First-principles data

Formula & System & Functional & Remark & Passivation reaction energy (negative if exothermic) exchanging atoms with N2 molecules and graphite (Fermi level at mid-gap of 4H-SiC) [eV] \\
\hline
N incorporated in place of trivalent C (bonded to three Si) near the interface between SiO2 and basal-plane 4H-SiC & 4H-SiC(000-1) C-face/SiO2, interface no. 2, 1.0 Å on the semiconductor side & HISS & one site in one model; not checked against measurements & -3.31 \\